Calculated properties

amorphous InGaZnO4 with a low mass density of 5.24 g cm⁻³, O atom (bonded to 1 In and 2 Ga; 2.91 Å from the defect) at an O vacancy holding one H (charge +1; as H on metal; the missing O was bonded to 1 Ga and 2 Zn; nearest metals Ga at 1.9 Å, Zn at 2.1 Å, Zn at 2.2 Å, Zn at 3.0 Å and Ga at 3.0 Å)
functional: HSE06 on r²SCAN geometries
remark: such values missed their lab check; a learned potential made the glass; includes a lasting rearrangement of the glass
quadrupole coupling C_Q of ¹⁷O: 6.13 MHz